First-principles data

Crystal & Space group & Case & Theory & Result \\
\hline
Cu2 Li3 Pd4 & No. 164 & - & DFT-r2SCAN & minimum over directions of the phonon-limited resistivity ρ at 300 K (r2SCAN, with SOC correction if any) 7.01 μΩ·cm \\
Cu8 Rh1 & No. 139 & - & DFT-r2SCAN & minimum over directions of the phonon-limited resistivity ρ at 300 K (r2SCAN, with SOC correction if any) 4.42 μΩ·cm \\
Cd1 La3 O1 & No. 221 & spin-orbit: if heavy & DFT-r2SCAN & minimum over directions of the phonon-limited resistivity ρ at 300 K (r2SCAN, with SOC correction if any) 29.05 μΩ·cm; ratio of worst-direction to best-direction resistivity in r2SCAN, after any SOC correction 1.00; Ziman resistivity ρ_e-ph at T = 77 K (r²SCAN plus SOC correction, if any) 5.95 μΩ·cm; (1/ρ)(dρ/dT) of the phonon-limited resistivity at 300 K in r2SCAN with any SOC correction 0.349 % per K; Drude relaxation time at 300 K 9.0 fs; r2SCAN plasma frequency 4.32 eV \\
Y3As2S & Immm & - & DFT-r2SCAN & minimum over directions of the phonon-limited resistivity ρ at 300 K (r2SCAN, with SOC correction if any) 16.24 μΩ·cm \\
Rh4 Sc3 Zn1 & No. 166 & - & DFT-r2SCAN & minimum over directions of the phonon-limited resistivity ρ at 300 K (r2SCAN, with SOC correction if any) 6.57 μΩ·cm \\
4H-silver & - & - & DFT-r2SCAN & minimum over directions of the phonon-limited resistivity ρ at 300 K (r2SCAN, with SOC correction if any) 1.92 μΩ·cm \\
C2 Nb2 Zr1 & No. 166 & spin-orbit: if heavy & DFT-r2SCAN & minimum over directions of the phonon-limited resistivity ρ at 300 K (r2SCAN, with SOC correction if any) 17.16 μΩ·cm; ratio of worst-direction to best-direction resistivity in r2SCAN, after any SOC correction 1.24; electron-phonon resistivity at 77 K in the Ziman approximation 1.55 μΩ·cm; (1/ρ)(dρ/dT) of the phonon-limited resistivity at 300 K in r2SCAN with any SOC correction 0.460 % per K; Drude momentum relaxation time of electrons at 300 K in r2SCAN, with any spin-orbit coupling correction included 20.0 fs; ω_p (r2SCAN + SOC correction, if any) 3.65 eV \\
ZrCu2Zn & Fm-3m & - & DFT-r2SCAN & minimum over directions of the phonon-limited resistivity ρ at 300 K (r2SCAN, with SOC correction if any) 20.60 μΩ·cm \\